DFT results

- wurtzite GaN in P63mc, Cd on Ga's site next to In on Ga's site, charge +1, spin 1, about C1 symmetry, nucleus: Ga with 4 N at 1.93 to 1.94 Å, 3.89 Å from the atom with the most spin: r2SCAN on HSE06 geometries (remark: the isotropic part lacks core polarization; in a test radical the isotropic part was over 25% off the all-electron value) Fermi contact term for ⁶⁹Ga -35.5 MHz, anisotropic part (A∥ − a$_{iso}$)/2 of the ⁶⁹Ga hyperfine interaction 0.78 MHz
- AsGa, Ta$_\text{i}$ defect, charge +1, spin 1, about C3v symmetry, nucleus: Ga with 4 As at 2.44 to 2.48 Å, 4.75 Å from the atom with the most spin, mean of 3 alike: r2SCAN on HSE06 geometries (remark: the isotropic part lacks core polarization; in a test radical the isotropic part was over 25% off the all-electron value) Fermi contact term for ⁶⁹Ga 8.79 MHz, anisotropic part (A∥ − a$_{iso}$)/2 of the ⁶⁹Ga hyperfine interaction 0.36 MHz
- monoclinic Ga$_{2}$O$_{3}$, (Zn$_\text{Ga}$ + In$_\text{Ga}$) complex, charge 0, spin 1/2, on the Ga site with 4 O at a mean 1.84 Å and the Ga site with 6 O at a mean 2.00 Å, about Cs symmetry, nucleus: Ga with 6 O at 1.88 to 2.10 Å, 4.35 Å from the atom with the most spin, mean of 2 alike: DFT-HSE06 (remark: the isotropic part lacks core polarization) Fermi contact term for ⁶⁹Ga -3.70 MHz, anisotropic part (A∥ − a$_{iso}$)/2 of the ⁶⁹Ga hyperfine interaction 0.30 MHz